{"compound": "Sc3GeSe2", "space_group": "Immm, No. 71", "system": "(103) slab", "method": "r2SCAN meta-GGA", "work function [eV]": 3.39}